Calculated properties

[TPSSh] Ba₂TiPdO₆ [Fm3̄m]: calculated smallest direct gap = 1.557 eV